At the r2SCAN-D4//ωB97X-D3(BJ) level, the gas-phase dissociation TiCpCl → TiCp + Cl (remark: not checked against measurements; a ground state's spin is unsure) shows a dissociation energy at 0 K of 5.52 eV.